{"compound": "Rh₅Cu₂", "space_group": "Immm", "method": "HSE12", "density of electronic states g(E) within roughly 0.4 eV on either side of the Fermi level [states/eV per atom]": 0.671}
{"compound": "(100) HgTl₄S₂ surface", "space_group": "P1̄", "system": "film thickness 15.5 Å", "method": "MS-PBEl", "ionisation energy [eV]": 4.32}